DFT results

NaZnAl13Te20 (P1), (1-10) surface
functional: r²SCAN
surface energy: 0.16 J/m²

GdCu5In (R-3m), (10-14) surface
functional: r²SCAN
surface energy: 1.47 J/m²

orthorhombic ZrCo$_2$Si$_2$ (#57), (0 1 1) face
functional: r²SCAN
surface energy: 1.72 J/m²

rhombohedral Ca$_8$Ga$_{12}$O$_{25}$(O$_2$) (#160), (10$\bar{1}$0) face
functional: r²SCAN
surface energy: 1.19 J/m²

monoclinic CuSe$_2$O$_6$ (#9), (1 1 0) face
functional: r2SCAN+U+rVV10
remark: may be polar
surface energy: 0.35 J/m²

hexagonal PrPtSb (#186), (11$\bar{2}$4) face
functional: r²SCAN
surface energy: 0.96 J/m²

NaWO3 (Pm-3m), (211) surface
functional: r²SCAN
surface energy: 1.45 J/m²

orthorhombic HgZn$_2$GaAsSe$_3$ (#25), (0 1 0) face
functional: r2SCAN+rVV10
surface energy: 0.44 J/m²

monoclinic SrCaSiO$_4$ (#14), (0 1 0) face
functional: r²SCAN
surface energy: 0.90 J/m²

orthorhombic Cr$_2$VBO$_6$ (#33), (2 1 1) face
functional: r²SCAN
remark: may be polar
surface energy: 1.67 J/m²

high-pressure orthorhombic WO$_2$, (0 0 1) face
functional: r2SCAN+U
surface energy: 1.70 J/m²

tetragonal FeReO$_5$ (#85), (0 0 1) face
functional: r2SCAN+U
surface energy: 0.16 J/m²

tetragonal BaLa$_2$Fe$_2$O$_7$ (#136), (1 1 2) face
functional: r2SCAN+U
surface energy: 1.22 J/m²

tetragonal Nb$_2$N$_3$ (#115), (1 0 1) face
functional: r²SCAN
surface energy: 1.64 J/m²

cubic Ra$_2$InPaO$_6$ (#225), (1 1 1) face
functional: r²SCAN
surface energy: 1.34 J/m²

orthorhombic Pr$_2$NiSn$_6$ (#65), (1 5 0) face, non-spin-polarized
functional: r²SCAN
surface energy: 0.89 J/m²

orthorhombic Zr$_3$Ni$_2$Si$_3$ (#62), (1 0 2) face, non-spin-polarized
functional: r²SCAN
surface energy: 1.84 J/m²

CdSn2O5 (Cmcm), (110) surface
functional: r²SCAN
surface energy: 0.80 J/m²

monoclinic LaPtAuSn$_2$ (#11), (1 0 3) face
functional: r²SCAN
surface energy: 1.00 J/m²

trigonal LiTa$_2$S$_6$ (#162), (11$\bar{2}$2) face
functional: r2SCAN+D4
surface energy: 0.22 J/m²

cubic Fe$_3$Pt (#223), (2 1 1) face
functional: r2SCAN+rVV10
surface energy: 2.61 J/m²

triclinic Zn$_6$In$_5$GaAs$_6$Te$_6$ (#1), (1 1 $\bar{2}$) face
functional: r2SCAN+rVV10
surface energy: 0.59 J/m²

SnGe25Si14 (P-4), (100) surface
functional: r²SCAN
surface energy: 1.16 J/m²

orthorhombic CuGaTeSe (#24), (3 0 1) face
functional: r2SCAN+rVV10
surface energy: 0.58 J/m²